Relaxed structures from a DFT study of interstitial F at the Si core of the basal 30° Shockley partial in SiC (P63mc)

They can include metastable forms and reference structures, such as a clean host or a free molecule. Learned potentials proposed many of the starting structures, and made any amorphous part.

The defect in the dipole's cell (C448FSi448, net moment 1 μB), relaxed in r2SCAN:
897
Lattice="19.1785 -20.1684 -0.681 18.2296 20.1684 0.7312 0 0 12.3107" pbc="T T T"
Si 11.868 0.265 0.046
Si 20.808 -2.201 0.131
C 15.393 -0.33 0.086
C 17.271 -17.957 0.192
Si 20.836 -17.332 0.197
C 20.893 -5.355 0.242
Si 19.102 -4.73 0.229
C 19.045 -2.835 0.157
C 24.426 -2.802 0.181
Si 15.489 -2.219 0.193
Si 26.203 -2.129 0.176
C 15.553 -15.435 0.286
C 20.888 -15.442 0.25
Si 19.114 -14.809 0.261
C 19.141 -12.913 0.292
C 24.502 -12.926 0.315
Si 15.585 -12.288 0.326
Si 20.926 -12.29 0.292
C 15.592 -10.404 0.325
C 20.932 -10.398 0.303
Si 17.369 -9.772 0.302
Si 22.713 -9.763 0.324
C 17.361 -7.879 0.284
C 22.704 -7.863 0.317
Si 15.582 -7.261 0.299
Si 20.917 -7.245 0.284
C 15.561 -5.376 0.271
Si 13.781 -4.756 0.311
Si 24.471 -4.697 0.278
C 13.74 -2.863 0.275
Si 10.249 -2.318 0.337
C 13.806 -12.904 0.364
C 10.256 -10.39 0.426
C 26.288 -10.403 0.385
Si 12.036 -9.774 0.376
C 12.033 -7.893 0.356
Si 10.253 -7.286 0.417
Si 26.284 -7.21 0.393
C 10.249 -5.414 0.421
C 26.28 -5.298 0.358
Si 28.071 -9.767 0.451
C 28.067 -7.854 0.478
Si 8.479 -4.785 0.496
C 8.486 -2.907 0.536
C 31.673 -5.349 0.599
Si 29.894 -4.695 0.551
C 29.937 -2.794 0.618
Si 8.667 0.248 0.592
C 3.221 -2.845 0.667
Si 4.999 -2.222 0.651
Si 31.751 -2.188 0.698
C 5.074 -0.327 0.749
Si 3.326 0.313 0.778
Si 35.426 0.321 0.837
C 31.865 -0.294 0.851
C 3.426 2.203 0.875
Si 7.051 2.788 0.939
Si 30.111 0.343 0.958
C 8.848 2.115 0.989
C 30.193 2.236 1.033
Si 33.74 2.845 0.963
C 7.09 4.686 0.996
Si 5.304 5.339 0.965
Si 7.112 7.861 1.041
Si 10.698 5.297 1.122
Si 32.018 5.373 1.071
C 10.69 7.212 1.124
F 27.591 0.466 1.167
Si 28.463 2.935 1.15
C 28.483 4.806 1.161
Si 26.707 5.414 1.238
C 26.708 7.294 1.23
Si 12.472 7.853 1.206
Si 28.486 7.906 1.171
C 12.465 9.754 1.216
Si 24.926 10.399 1.227
C 24.929 12.28 1.223
Si 12.472 12.924 1.25
C 25.008 2.25 1.304
C 12.497 4.684 1.258
C 23.183 4.75 1.319
Si 16.077 5.349 1.327
Si 21.404 5.371 1.34
C 16.052 7.246 1.283
C 21.384 7.263 1.308
Si 17.828 7.876 1.304
Si 23.153 7.897 1.283
C 17.818 9.765 1.292
C 23.149 9.776 1.265
Si 14.249 10.39 1.262
Si 19.597 10.398 1.292
C 14.253 12.291 1.283
C 19.604 12.292 1.3
Si 17.828 12.914 1.309
Si 23.159 12.908 1.27
C 17.854 14.804 1.34
C 23.174 14.791 1.301
Si 16.083 15.438 1.34
Si 21.411 15.431 1.338
Si 25.085 0.348 1.399
C 14.339 2.189 1.421
C 19.704 2.215 1.427
Si 12.523 2.786 1.353
Si 17.916 2.837 1.426
Si 23.23 2.86 1.365
C 17.865 4.726 1.357
C 16.135 17.333 1.401
Si 17.925 17.964 1.418
C 23.34 -0.295 1.505
Si 19.8 0.32 1.534
C 18.006 19.859 1.495
C 18.054 -0.322 1.574
Si 14.45 0.298 1.599
C 19.932 -17.959 1.721
Si 18.168 -17.329 1.741
C 16.391 -2.847 1.732
C 21.724 -2.823 1.691
Si 18.146 -2.211 1.685
Si 23.495 -2.18 1.683
C 12.661 -0.352 1.694
C 18.216 -15.439 1.795
Si 16.447 -14.806 1.825
Si 21.793 -14.815 1.798
C 21.819 -12.916 1.829
Si 18.252 -12.29 1.835
C 18.26 -10.402 1.84
Si 20.038 -9.768 1.839
C 14.694 -7.881 1.847
C 20.03 -7.873 1.825
Si 18.247 -7.253 1.816
C 18.224 -5.365 1.78
C 23.579 -5.338 1.817
Si 16.44 -4.739 1.792
Si 21.78 -4.719 1.774
C 27.2 -2.712 1.812
Si 12.827 -2.234 1.807
C 16.471 -12.913 1.855
Si 12.924 -12.275 1.913
Si 23.607 -12.293 1.851
C 12.928 -10.398 1.906
C 23.61 -10.396 1.869
Si 14.702 -9.771 1.867
Si 25.394 -9.759 1.914
C 25.387 -7.847 1.92
Si 12.913 -7.266 1.883
Si 23.596 -7.232 1.86
C 12.894 -5.38 1.867
Si 11.113 -4.758 1.943
Si 27.19 -4.646 1.903
Si 9.364 -9.775 1.975
C 9.362 -7.899 1.962
Si 7.589 -7.277 2.022
Si 28.965 -7.222 2.035
C 7.598 -5.401 2.045
C 11.066 -2.832 1.951
C 28.974 -5.317 2.054
Si 5.839 -4.75 2.105
Si 7.665 -2.259 2.117
Si 32.585 -4.724 2.162
C 5.876 -2.856 2.164
C 32.64 -2.828 2.229
Si 2.349 -2.209 2.217
Si 29.048 -2.142 2.173
C 7.827 -0.367 2.195
Si 34.437 -2.201 2.268
C 2.421 -0.314 2.294
Si 0.668 0.319 2.317
Si 6.026 0.287 2.278
C 34.534 -0.307 2.363
Si 32.78 0.329 2.401
C 6.126 2.175 2.445
Si 4.345 2.82 2.431
C 29.283 -0.292 2.545
C 32.848 2.22 2.497
C 4.395 4.713 2.488
Si 9.78 2.727 2.619
Si 31.093 2.859 2.569
C 9.791 4.646 2.626
C 31.126 4.75 2.615
Si 8.001 5.31 2.56
C 8.008 7.222 2.585
C 27.612 2.395 2.739
Si 29.371 5.42 2.686
C 29.377 7.297 2.699
Si 9.792 7.85 2.653
C 9.787 9.756 2.68
Si 11.569 10.393 2.746
Si 25.851 2.918 2.825
C 25.822 4.793 2.797
Si 13.395 5.329 2.799
Si 24.053 5.398 2.843
C 13.375 7.231 2.76
C 18.721 7.254 2.849
C 24.042 7.282 2.819
Si 15.154 7.865 2.81
Si 20.494 7.883 2.845
Si 25.817 7.902 2.775
C 15.144 9.758 2.807
C 20.486 9.769 2.829
C 25.815 9.777 2.758
Si 16.926 10.394 2.829
Si 22.262 10.402 2.809
C 11.569 12.301 2.773
C 16.933 12.29 2.843
C 22.268 12.29 2.811
Si 15.154 12.914 2.832
Si 20.496 12.914 2.839
C 11.606 2.136 2.896
C 22.361 2.228 2.927
Si 15.238 2.824 2.949
Si 20.579 2.846 2.95
C 15.19 4.713 2.867
C 20.528 4.735 2.892
Si 18.746 5.36 2.889
C 15.181 14.806 2.864
C 20.517 14.801 2.871
Si 18.75 15.435 2.889
C 18.796 17.33 2.947
C 25.95 -0.277 2.978
Si 22.451 0.333 3.037
Si 27.626 0.548 3.047
C 17.036 2.206 2.974
C 15.401 -0.334 3.131
C 20.701 -0.312 3.089
Si 17.146 0.31 3.087
C 19.048 -2.834 3.238
Si 20.813 -2.2 3.211
C 17.272 -17.957 3.271
Si 20.838 -17.333 3.272
C 20.889 -15.442 3.327
Si 19.115 -14.809 3.338
C 15.562 -5.376 3.346
C 20.894 -5.354 3.32
Si 19.103 -4.729 3.307
C 13.741 -2.867 3.332
C 24.43 -2.8 3.258
Si 15.489 -2.223 3.258
Si 26.208 -2.125 3.27
Si 11.79 0.255 3.294
C 15.553 -15.434 3.365
C 13.806 -12.903 3.442
C 19.142 -12.914 3.369
C 24.5 -12.923 3.392
Si 15.585 -12.288 3.402
Si 20.926 -12.29 3.369
C 15.593 -10.404 3.4
C 20.932 -10.398 3.38
Si 17.369 -9.772 3.379
Si 22.714 -9.763 3.402
C 12.033 -7.893 3.433
C 17.362 -7.88 3.361
C 22.705 -7.862 3.396
Si 15.582 -7.261 3.376
Si 20.917 -7.245 3.362
C 26.281 -5.295 3.435
Si 13.782 -4.758 3.384
Si 24.473 -4.695 3.354
C 10.257 -10.39 3.505
C 26.288 -10.403 3.462
Si 12.037 -9.774 3.452
Si 28.071 -9.767 3.529
Si 10.253 -7.287 3.485
Si 26.285 -7.208 3.469
C 10.248 -5.416 3.492
C 28.067 -7.855 3.555
Si 8.476 -4.791 3.584
Si 29.9 -4.706 3.629
C 8.474 -2.917 3.646
Si 10.228 -2.317 3.597
C 31.678 -5.355 3.677
C 3.221 -2.845 3.738
C 29.954 -2.82 3.699
Si 5 -2.221 3.72
Si 31.765 -2.194 3.778
C 5.084 -0.327 3.792
Si 3.33 0.312 3.835
Si 8.593 0.263 3.841
C 31.925 -0.301 3.941
Si 35.427 0.321 3.92
C 3.429 2.202 3.949
Si 30.193 0.334 4.031
Si 7.036 2.803 4.023
Si 33.742 2.845 4.042
Si 5.3 5.344 4.043
C 8.812 2.139 4.086
C 30.218 2.241 4.12
C 7.082 4.696 4.076
Si 32.018 5.375 4.148
Si 7.111 7.861 4.119
C 10.217 -0.507 4.159
Si 28.493 2.979 4.237
C 28.498 4.836 4.248
Si 10.699 5.297 4.196
C 10.69 7.212 4.2
C 12.502 4.688 4.329
Si 26.713 5.419 4.316
C 26.709 7.297 4.308
Si 12.473 7.852 4.283
Si 28.488 7.904 4.25
C 12.465 9.753 4.294
C 23.15 9.776 4.343
Si 14.249 10.389 4.34
Si 24.927 10.399 4.304
C 24.929 12.281 4.299
Si 12.475 12.92 4.327
Si 23.159 12.909 4.345
C 25 2.252 4.395
Si 12.536 2.796 4.425
Si 23.226 2.864 4.447
C 17.863 4.724 4.435
C 23.183 4.752 4.398
Si 16.075 5.348 4.405
Si 21.405 5.372 4.418
C 16.052 7.245 4.361
C 21.384 7.264 4.386
Si 17.827 7.875 4.381
Si 23.154 7.896 4.36
C 17.818 9.764 4.37
Si 19.597 10.398 4.37
C 14.255 12.289 4.361
C 19.604 12.292 4.378
Si 17.828 12.914 4.387
C 17.854 14.804 4.419
C 23.175 14.792 4.374
Si 16.083 15.437 4.419
Si 21.411 15.431 4.413
Si 25.078 0.352 4.512
C 14.355 2.191 4.493
C 19.703 2.215 4.503
Si 17.914 2.835 4.503
C 16.135 17.333 4.481
Si 17.925 17.963 4.497
C 23.343 -0.297 4.602
Si 19.796 0.32 4.611
C 18.007 19.859 4.577
C 12.845 -0.367 4.75
C 18.04 -0.32 4.653
Si 14.534 0.297 4.661
C 19.937 -17.96 4.799
Si 18.171 -17.33 4.819
C 16.381 -2.842 4.81
C 21.729 -2.823 4.771
Si 18.141 -2.209 4.763
Si 23.501 -2.181 4.763
C 18.218 -15.44 4.872
Si 16.448 -14.805 4.903
Si 21.79 -14.811 4.877
C 16.471 -12.911 4.933
C 21.818 -12.914 4.907
Si 18.252 -12.29 4.913
Si 23.606 -12.293 4.93
C 18.26 -10.401 4.918
C 23.61 -10.396 4.947
Si 14.708 -9.776 4.945
Si 20.038 -9.768 4.916
C 14.705 -7.893 4.924
C 20.029 -7.872 4.902
Si 18.245 -7.253 4.894
Si 23.597 -7.23 4.938
C 12.927 -5.419 4.944
C 18.221 -5.364 4.858
C 23.581 -5.334 4.896
Si 16.435 -4.737 4.87
Si 21.782 -4.718 4.852
C 27.211 -2.719 4.893
Si 12.872 -2.261 4.881
Si 12.926 -12.272 4.992
C 12.929 -10.395 4.984
Si 25.394 -9.759 4.991
C 9.365 -7.89 5.04
C 25.388 -7.847 4.997
Si 12.93 -7.286 4.961
Si 11.153 -4.838 5.018
Si 27.193 -4.652 4.98
C 11.166 -3.009 5.02
Si 9.366 -9.77 5.052
Si 7.588 -7.278 5.101
Si 28.965 -7.226 5.113
C 7.59 -5.405 5.125
C 28.975 -5.323 5.132
Si 5.829 -4.756 5.184
Si 32.585 -4.726 5.241
C 5.843 -2.87 5.243
Si 7.602 -2.251 5.199
Si 29.059 -2.16 5.227
C 32.642 -2.83 5.313
Si 2.357 -2.209 5.295
Si 34.439 -2.202 5.35
C 7.614 -0.358 5.296
C 2.441 -0.313 5.371
Si 0.68 0.317 5.395
Si 5.929 0.303 5.369
Si 27.646 0.552 5.417
C 34.54 -0.308 5.454
Si 32.79 0.329 5.492
C 6.101 2.189 5.525
Si 4.334 2.832 5.511
C 29.286 -0.296 5.556
C 32.857 2.22 5.581
Si 31.106 2.865 5.649
C 4.388 4.721 5.566
Si 8.002 5.311 5.636
Si 9.799 2.74 5.687
C 9.796 4.653 5.702
C 31.131 4.754 5.697
C 8.008 7.222 5.663
Si 9.793 7.849 5.731
C 27.625 2.372 5.795
Si 29.376 5.425 5.774
C 13.373 7.229 5.839
C 29.379 7.3 5.783
C 9.787 9.755 5.757
C 25.817 9.779 5.836
Si 11.57 10.392 5.824
C 10.243 -0.516 5.899
Si 25.857 2.92 5.899
C 15.188 4.713 5.947
C 25.83 4.792 5.874
Si 13.392 5.326 5.88
Si 24.056 5.397 5.92
C 18.721 7.255 5.927
C 24.044 7.282 5.897
Si 15.153 7.865 5.888
Si 20.494 7.884 5.922
Si 25.819 7.904 5.853
C 15.144 9.757 5.885
C 20.486 9.77 5.907
Si 16.926 10.393 5.907
Si 22.263 10.403 5.886
C 11.57 12.299 5.851
C 16.933 12.29 5.921
C 22.269 12.292 5.888
Si 15.154 12.913 5.909
Si 20.497 12.915 5.917
C 15.182 14.805 5.942
C 20.519 14.802 5.948
C 11.637 2.154 5.955
C 22.355 2.23 6.003
Si 15.233 2.823 6.029
Si 20.575 2.847 6.026
C 20.527 4.736 5.968
Si 18.745 5.361 5.965
Si 18.752 15.436 5.967
C 18.801 17.331 6.025
C 26.058 -0.246 6.072
Si 22.447 0.336 6.117
C 17.032 2.206 6.054
C 15.391 -0.33 6.24
C 20.699 -0.311 6.167
Si 11.867 0.265 6.201
Si 17.14 0.311 6.183
C 19.049 -2.834 6.313
C 24.448 -2.786 6.337
Si 15.489 -2.219 6.348
Si 20.813 -2.199 6.287
C 17.277 -17.957 6.351
Si 20.837 -17.332 6.353
C 15.557 -15.433 6.443
C 20.888 -15.442 6.406
Si 19.114 -14.809 6.417
C 19.141 -12.913 6.447
Si 20.926 -12.289 6.447
C 17.361 -7.879 6.439
Si 20.918 -7.244 6.439
C 15.561 -5.376 6.426
C 20.895 -5.353 6.398
Si 19.103 -4.729 6.384
Si 24.479 -4.689 6.431
C 13.74 -2.863 6.431
Si 26.237 -2.116 6.355
C 13.809 -12.901 6.52
C 24.502 -12.926 6.47
Si 15.587 -12.287 6.481
C 15.593 -10.403 6.481
C 20.932 -10.398 6.458
C 26.288 -10.403 6.54
Si 12.037 -9.773 6.531
Si 17.37 -9.772 6.458
Si 22.714 -9.763 6.479
C 12.033 -7.892 6.512
C 22.705 -7.861 6.473
Si 15.582 -7.261 6.454
Si 26.285 -7.211 6.546
C 26.283 -5.299 6.511
Si 13.781 -4.756 6.467
Si 10.249 -2.318 6.492
C 10.257 -10.387 6.582
Si 28.071 -9.769 6.607
C 28.066 -7.857 6.633
Si 10.253 -7.285 6.572
C 10.249 -5.413 6.577
Si 8.479 -4.785 6.651
Si 29.896 -4.705 6.705
C 8.486 -2.906 6.691
Si 8.667 0.248 6.747
C 31.675 -5.354 6.755
C 3.221 -2.845 6.822
C 29.942 -2.809 6.775
Si 4.999 -2.222 6.806
Si 31.756 -2.19 6.856
C 5.074 -0.327 6.905
Si 3.327 0.312 6.934
C 31.875 -0.294 7.016
Si 35.434 0.321 6.999
C 3.426 2.203 7.03
Si 30.123 0.355 7.081
C 8.847 2.115 7.144
Si 7.05 2.788 7.094
Si 33.748 2.848 7.121
Si 5.303 5.338 7.12
C 30.215 2.242 7.193
C 7.09 4.685 7.152
Si 32.024 5.378 7.227
Si 7.112 7.861 7.196
Si 28.488 2.935 7.301
C 28.491 4.807 7.325
Si 10.697 5.297 7.277
C 10.69 7.212 7.279
Si 28.488 7.91 7.328
C 12.497 4.684 7.413
Si 26.714 5.416 7.394
C 16.052 7.246 7.439
C 26.711 7.296 7.386
Si 12.472 7.853 7.361
Si 23.154 7.896 7.437
C 12.465 9.753 7.372
C 17.818 9.765 7.448
C 23.15 9.776 7.42
Si 14.249 10.389 7.417
Si 19.597 10.399 7.447
Si 24.926 10.399 7.382
C 14.254 12.289 7.438
C 24.929 12.281 7.378
Si 12.473 12.921 7.405
Si 23.159 12.908 7.425
C 24.997 2.265 7.463
Si 12.523 2.786 7.508
Si 23.219 2.867 7.52
C 17.863 4.726 7.512
C 23.181 4.754 7.474
Si 16.076 5.35 7.482
Si 21.403 5.373 7.495
C 21.383 7.265 7.463
Si 17.827 7.876 7.459
C 19.604 12.292 7.455
Si 17.829 12.914 7.464
C 17.855 14.804 7.496
C 23.174 14.791 7.456
Si 16.084 15.436 7.496
Si 21.411 15.431 7.493
Si 25.116 0.379 7.565
C 14.339 2.19 7.576
C 19.7 2.216 7.579
Si 17.913 2.838 7.579
C 16.138 17.332 7.56
Si 17.927 17.963 7.575
C 18.049 -0.322 7.726
C 23.367 -0.287 7.667
Si 19.793 0.32 7.684
C 18.012 19.858 7.654
C 21.732 -2.818 7.846
Si 18.145 -2.21 7.839
Si 23.506 -2.174 7.836
C 12.661 -0.352 7.849
Si 14.449 0.298 7.754
C 19.934 -17.959 7.879
Si 18.17 -17.328 7.898
C 18.223 -5.365 7.935
Si 16.439 -4.739 7.947
Si 21.783 -4.716 7.928
C 16.39 -2.847 7.886
C 18.218 -15.439 7.951
Si 16.449 -14.805 7.982
Si 21.793 -14.815 7.954
C 16.472 -12.912 8.012
C 21.819 -12.916 7.984
Si 18.253 -12.29 7.991
Si 23.607 -12.293 8.006
C 18.26 -10.402 7.995
C 23.61 -10.396 8.024
Si 14.703 -9.77 8.022
Si 20.039 -9.768 7.994
C 14.694 -7.88 8.002
C 20.03 -7.872 7.979
Si 12.913 -7.266 8.039
Si 18.247 -7.253 7.971
Si 23.597 -7.229 8.014
C 12.893 -5.379 8.022
C 23.582 -5.333 7.971
C 27.199 -2.731 7.974
Si 12.827 -2.234 7.962
Si 12.927 -12.272 8.069
C 12.929 -10.396 8.062
Si 9.364 -9.773 8.13
Si 25.394 -9.76 8.069
C 9.362 -7.898 8.117
C 25.388 -7.847 8.075
Si 11.113 -4.758 8.099
Si 27.189 -4.66 8.059
C 11.066 -2.832 8.106
Si 7.589 -7.276 8.177
Si 28.965 -7.227 8.191
C 7.598 -5.401 8.2
C 28.974 -5.323 8.209
Si 5.838 -4.75 8.261
Si 32.585 -4.725 8.317
C 5.876 -2.856 8.319
Si 7.665 -2.259 8.273
Si 29.026 -2.16 8.297
C 32.64 -2.829 8.386
Si 2.35 -2.209 8.373
Si 34.438 -2.202 8.425
C 7.827 -0.367 8.351
Si 6.026 0.287 8.433
C 2.423 -0.314 8.451
C 34.534 -0.306 8.524
Si 0.671 0.319 8.475
C 29.172 -0.268 8.581
Si 32.781 0.331 8.555
C 6.126 2.175 8.601
Si 4.345 2.82 8.586
C 4.395 4.713 8.644
C 32.855 2.222 8.655
Si 31.105 2.868 8.721
Si 8.001 5.31 8.715
C 8.008 7.222 8.74
Si 9.78 2.727 8.775
C 9.791 4.646 8.781
C 31.131 4.755 8.77
Si 29.376 5.427 8.841
Si 9.792 7.85 8.808
C 9.787 9.755 8.836
C 27.593 2.367 8.851
C 13.375 7.231 8.916
C 29.379 7.301 8.855
Si 25.817 7.904 8.93
C 25.815 9.778 8.913
Si 11.57 10.391 8.902
C 11.57 12.299 8.929
Si 25.827 2.93 8.975
C 15.19 4.714 9.022
C 20.524 4.737 9.046
C 25.823 4.797 8.952
Si 13.394 5.329 8.954
Si 18.743 5.361 9.043
Si 24.049 5.401 8.997
C 18.72 7.255 9.004
C 24.042 7.284 8.975
Si 15.154 7.866 8.966
Si 20.493 7.885 9
C 15.144 9.758 8.962
C 20.486 9.77 8.984
Si 16.926 10.394 8.984
Si 22.262 10.402 8.964
C 16.933 12.29 8.998
C 22.268 12.29 8.966
Si 15.154 12.914 8.987
Si 20.496 12.914 8.995
C 15.181 14.806 9.019
C 20.518 14.801 9.026
Si 18.751 15.435 9.045
C 25.979 -0.274 9.134
Si 27.611 0.555 9.096
C 11.606 2.136 9.051
C 17.035 2.206 9.129
C 22.348 2.232 9.077
Si 15.237 2.824 9.104
Si 20.57 2.849 9.102
C 18.797 17.329 9.104
C 20.687 -0.312 9.234
Si 17.144 0.31 9.241
Si 22.429 0.337 9.179
C 15.399 -0.335 9.285
C 17.273 -17.957 9.429
Si 20.839 -17.333 9.429
C 19.046 -2.835 9.391
C 24.435 -2.794 9.417
Si 15.489 -2.223 9.412
Si 20.81 -2.199 9.363
Si 26.217 -2.143 9.435
Si 11.79 0.255 9.45
C 15.554 -15.434 9.521
C 20.89 -15.442 9.483
Si 19.115 -14.809 9.494
C 19.142 -12.913 9.525
C 24.5 -12.923 9.547
Si 20.926 -12.289 9.525
C 20.932 -10.398 9.536
Si 17.369 -9.772 9.535
C 17.361 -7.88 9.516
C 22.705 -7.862 9.549
Si 15.582 -7.261 9.531
Si 20.917 -7.245 9.516
C 15.562 -5.376 9.501
C 20.894 -5.354 9.474
Si 13.782 -4.758 9.539
Si 19.102 -4.729 9.462
Si 24.473 -4.695 9.51
C 13.741 -2.867 9.487
C 13.807 -12.903 9.598
Si 15.586 -12.288 9.558
C 15.593 -10.403 9.556
C 26.288 -10.403 9.618
Si 12.037 -9.774 9.607
Si 22.714 -9.763 9.556
C 12.033 -7.892 9.589
Si 10.253 -7.286 9.641
Si 26.284 -7.213 9.625
C 10.248 -5.416 9.647
C 26.28 -5.302 9.59
C 10.257 -10.389 9.66
Si 28.071 -9.768 9.685
C 28.066 -7.856 9.711
Si 8.476 -4.791 9.74
C 31.673 -5.351 9.832
Si 29.895 -4.7 9.778
C 8.474 -2.917 9.802
C 29.938 -2.801 9.839
Si 10.228 -2.316 9.753
C 3.222 -2.845 9.894
Si 5.001 -2.221 9.876
Si 31.753 -2.192 9.926
C 5.084 -0.327 9.948
Si 3.332 0.312 9.991
Si 8.593 0.262 9.997
C 31.873 -0.296 10.072
Si 35.425 0.321 10.076
Si 30.137 0.354 10.144
C 3.43 2.202 10.105
C 8.812 2.139 10.241
Si 7.036 2.803 10.179
Si 33.743 2.846 10.199
C 7.082 4.696 10.231
Si 5.3 5.343 10.199
C 10.217 -0.507 10.315
C 30.204 2.247 10.256
Si 32.02 5.375 10.305
Si 7.111 7.861 10.274
Si 28.484 2.976 10.366
C 28.491 4.83 10.388
Si 10.699 5.297 10.352
C 10.69 7.212 10.356
Si 12.473 7.852 10.439
Si 28.488 7.907 10.405
C 12.465 9.753 10.45
C 24.977 2.255 10.532
C 12.502 4.688 10.485
Si 26.709 5.422 10.471
C 16.051 7.245 10.517
C 21.382 7.266 10.541
C 26.708 7.299 10.463
Si 17.827 7.876 10.537
Si 23.153 7.897 10.516
C 17.818 9.765 10.525
C 23.149 9.777 10.498
Si 14.249 10.389 10.495
Si 19.597 10.398 10.525
Si 24.926 10.4 10.459
C 14.253 12.29 10.516
C 19.604 12.292 10.533
C 24.929 12.281 10.455
Si 12.473 12.922 10.482
Si 17.828 12.914 10.542
Si 23.159 12.909 10.5
C 23.175 14.792 10.529
Si 25.016 0.354 10.627
C 14.356 2.191 10.649
Si 12.536 2.796 10.58
Si 23.209 2.869 10.596
C 17.862 4.725 10.59
C 23.177 4.756 10.551
Si 16.075 5.348 10.56
Si 21.4 5.375 10.573
C 17.854 14.804 10.574
Si 16.083 15.437 10.574
Si 21.411 15.431 10.568
C 16.135 17.333 10.637
C 23.298 -0.299 10.727
C 19.7 2.215 10.659
Si 17.912 2.835 10.658
Si 17.925 17.963 10.653
C 18.006 19.859 10.734
C 18.035 -0.321 10.806
Si 14.535 0.297 10.817
Si 19.79 0.319 10.763
C 21.722 -2.826 10.923
Si 18.139 -2.21 10.917
Si 23.488 -2.18 10.915
C 12.846 -0.367 10.906
C 19.936 -17.96 10.955
Si 18.17 -17.329 10.975
C 18.218 -15.439 11.028
Si 21.79 -14.811 11.032
Si 18.245 -7.253 11.049
C 18.22 -5.365 11.012
C 23.579 -5.337 11.049
Si 16.435 -4.738 11.026
Si 21.778 -4.72 11.006
C 16.38 -2.843 10.965
C 27.203 -2.736 11.044
Si 12.872 -2.261 11.036
Si 16.448 -14.805 11.059
C 16.472 -12.912 11.089
C 21.818 -12.913 11.063
Si 12.924 -12.275 11.147
Si 18.252 -12.29 11.069
Si 23.606 -12.293 11.085
C 12.928 -10.397 11.14
C 18.259 -10.402 11.073
C 23.61 -10.396 11.103
Si 14.707 -9.777 11.1
Si 20.038 -9.768 11.071
Si 25.394 -9.76 11.147
C 14.705 -7.894 11.08
C 20.029 -7.872 11.057
Si 12.93 -7.286 11.116
Si 23.596 -7.232 11.093
C 12.927 -5.419 11.1
Si 27.19 -4.661 11.136
Si 9.365 -9.77 11.208
C 9.365 -7.891 11.195
C 25.387 -7.847 11.154
Si 11.153 -4.838 11.173
C 11.166 -3.009 11.175
Si 7.588 -7.278 11.256
Si 28.966 -7.224 11.268
C 7.59 -5.405 11.281
C 28.976 -5.318 11.286
Si 5.829 -4.756 11.339
Si 32.582 -4.722 11.395
C 5.844 -2.87 11.399
Si 7.602 -2.251 11.355
Si 2.357 -2.209 11.45
Si 29.039 -2.161 11.375
C 32.634 -2.825 11.462
Si 34.433 -2.201 11.501
C 7.615 -0.358 11.451
C 2.441 -0.313 11.526
Si 5.929 0.303 11.525
C 29.23 -0.283 11.65
C 34.521 -0.306 11.599
Si 0.679 0.318 11.55
Si 32.764 0.331 11.635
C 6.102 2.189 11.681
C 32.844 2.22 11.731
Si 4.335 2.832 11.666
C 4.389 4.721 11.722
Si 27.572 0.543 11.791
Si 9.799 2.74 11.842
Si 31.09 2.859 11.804
C 31.124 4.749 11.849
Si 8.003 5.311 11.792
C 8.008 7.223 11.818
C 27.6 2.391 11.887
C 9.797 4.653 11.858
Si 29.37 5.419 11.924
C 29.377 7.295 11.934
Si 9.793 7.849 11.886
C 9.787 9.755 11.913
Si 25.836 2.923 12.04
C 25.82 4.795 12.026
Si 13.392 5.326 12.035
C 13.374 7.229 11.995
Si 15.153 7.865 12.044
Si 25.817 7.905 12.009
C 15.143 9.758 12.04
C 25.816 9.779 11.991
Si 11.57 10.392 11.979
Si 22.262 10.403 12.042
C 11.57 12.3 12.007
C 22.269 12.292 12.044
C 10.244 -0.516 12.055
C 25.907 -0.296 12.1
C 11.637 2.154 12.11
C 15.189 4.713 12.103
C 20.526 4.736 12.124
Si 18.744 5.361 12.121
Si 24.049 5.4 12.075
C 18.721 7.255 12.082
C 24.041 7.284 12.052
Si 20.493 7.884 12.078
C 20.486 9.77 12.062
Si 16.925 10.394 12.062
C 16.932 12.29 12.076
Si 15.153 12.915 12.065
Si 20.496 12.915 12.072
C 15.179 14.807 12.097
C 20.519 14.802 12.104
Si 18.752 15.436 12.122
C 17.034 2.206 12.211
C 22.354 2.229 12.159
Si 15.234 2.823 12.185
Si 20.574 2.847 12.183
C 18.801 17.33 12.18
C 20.689 -0.313 12.318
Si 17.143 0.311 12.34
Si 22.432 0.334 12.266
